formula; space group; theory; result
RbPTeO₅; P1̄, No. 2; r2SCAN shifted to the HSE06 gap; "optical absorption edge at 1 μm⁻¹ (direct transitions only) 5.41 eV; calculated onset–gap separation (E_onset − E_gap) 0.10 eV; optical absorption edge at 10 μm⁻¹ (direct transitions only) 5.60 eV; 589 nm absorption coefficient due to k-conserving transitions 0.00 per μm; ideal PCE at 0.5 μm absorber thickness (direct transitions only) 0.0 %"
C₁₇H₁₆N₄O₂; P1̄, No. 2; r2SCAN+rVV10; "energy above the ground-state hull 191 meV/atom; cohesion energy 5.08 eV atom⁻¹; density ρ 1.42 g/cm3"
Al₂Li₃; R3̄m, No. 166; DFT-r2SCAN; "hyperbolic bandwidth 0.02 eV; absorptive part ε2 of the interband dielectric function averaged from 800 to 2500 nm 2.1"
Sr3Lu4O9; R32; r2SCAN shifted to the HSE06 gap; "optical absorption edge at 1 μm⁻¹ (direct transitions only) 4.81 eV; calculated onset–gap separation (E_onset − E_gap) 0.10 eV; optical absorption edge at 10 μm⁻¹ (direct transitions only) 5.44 eV; 589 nm absorption coefficient due to k-conserving transitions 0.00 per μm; ideal PCE at 0.5 μm absorber thickness (direct transitions only) 0.0 %"
SnFe₂CsCl₈; C2/m, No. 12; DFT-HSE06; calculated band gap 0.56 eV
La2TiS5; Pnma; DFT-r2SCAN; "elastic tensor component C44 56.0 GPa; elastic tensor component C55 35.5 GPa; elastic tensor component C66 56.6 GPa"
PdAgLiF₅; C2/c, No. 15; DFT-r2SCAN; "energy above the ground-state hull 28 meV/atom; cohesion energy 3.45 eV atom⁻¹; density ρ 4.65 g/cm3"
CdRb₂O₂; Pbcn, No. 60; DFT-r2SCAN; ΔE(VB1–VB2) 0.00 eV